Computed values

crystal, symmetry, functional, C44 [GPa], Hill-averaged Poisson ratio, vL (polycrystal) [km s⁻¹], aggregate shear-wave velocity VS [km s⁻¹], Debye temperature derived from elastic moduli [K]
intermetallic NiAg3, "P-6m2, no. 187", EAM (force field), 27.99, 0.357, 3.949, 1.862, 248.1